| Crystal | Case | Theory | Remark | Reacting C-H distance at the transition state [Å] | Reacting H-Ru distance at the transition state [Å] | Reacting C-Ru distance at the transition state [Å] |
|---|---|---|---|---|---|---|
| clean ruthenium (0001) surface | reaction Hf(NMe2)4 → C8H23HfN4* + H* (by C-H scission; Hf(NMe2)4 = tetrakis(dimethylamido)hafnium) at a full inhibitor layer of 1-hexene (bound by BuCHCH2 → C6H11* + ½ H2; 4.4 per nm²), 1.57 nm² surface unit cell | r²SCAN+rVV10 | the inhibitors move aside, over an unknown barrier | 1.58 | 2.75 | 2.34 |